* Mg3RhAg2 (P4/mmm): r2SCAN formation energy from the elements -0.3 eV/atom
* La-Sc-Pd compound LaSc2Pd2 (I4/mmm, #139): r2SCAN formation energy from the elements -0.7 eV/atom
* Cs3Np2OCl10 (C2/m, #12): r2SCAN+U formation energy from the elements -2.3 eV/atom
* Mg-Rh-Zn compound MgRhZn (Amm2, #38): r2SCAN formation energy from the elements -0.4 eV/atom
* Ca-Pd-Sn-Bi compound Ca2Pd4Sn3Bi (P-4m2, #115): r2SCAN formation energy from the elements -0.6 eV/atom
* Ta-Mn-Co compound Ta2MnCo (Fm-3m, #225): r2SCAN formation energy from the elements -0.1 eV/atom
* C7H3BaNO4 (C2/c, #15): r2SCAN+rVV10 formation energy from the elements -0.8 eV/atom
* K2InVF6 (potassium indium vanadium fluoride) (P-1, #2): r2SCAN+U formation energy from the elements -2.9 eV/atom
* C10H6F4I2N2S (P-1, #2): r2SCAN+rVV10 formation energy from the elements -0.3 eV/atom
* Ni-Rh compound NiRh2 (Immm, #71): r2SCAN formation energy from the elements 0.0 eV/atom
* IrPt3Sb8 (iridium platinum antimonide) (R-3, #148): r2SCAN formation energy from the elements -0.5 eV/atom
* ScHfIrCu (F-43m): r2SCAN formation energy from the elements -0.7 eV/atom
* Ba3Ir2NbO9 (barium iridium niobium oxide) (P6_3/mmc, #194): r2SCAN formation energy from the elements -2.4 eV/atom
* Na3Y3(BO3)4 (P6_3mc, #186): r2SCAN formation energy from the elements -3.0 eV/atom
* Ca2Pd3PtAs4 (calcium palladium platinum arsenide) (P-4m2, #115): r2SCAN formation energy from the elements -0.8 eV/atom
* LaScSe2 (R-3m): r2SCAN formation energy from the elements -2.0 eV/atom
* K-Ra-Pb compound K2RaPb4 (C2/c, #15): r2SCAN formation energy from the elements -0.4 eV/atom
* La2CoPdC (lanthanum cobalt palladium carbide) (P4/mmm, #123): r2SCAN formation energy from the elements -0.4 eV/atom
* SrCaAgZn (Amm2): r2SCAN formation energy from the elements -0.2 eV/atom
* CsKB2Br8 (P-3, #147): r2SCAN+rVV10 formation energy from the elements -1.1 eV/atom
* Mg-Ti-Ni compound MgTi4Ni5 (P4/mmm, #123): r2SCAN formation energy from the elements -0.3 eV/atom
* La-Ru-Sn compound LaRuSn2 (Cmcm, #63): r2SCAN formation energy from the elements -0.6 eV/atom
* Ca-Ru-Al compound Ca2RuAl3 (R-3m, #166): r2SCAN formation energy from the elements -0.4 eV/atom
* KBe2PH2 (Cmcm, #63): r2SCAN formation energy from the elements -0.4 eV/atom